DFT results

## monoclinic AuRhTe4 [C2/m]
r2SCAN+rVV10 results
energy width ΔE of the hyperbolic window: 0.00 eV
absorptive part ε2 of the interband dielectric function averaged from 800 to 2500 nm: 44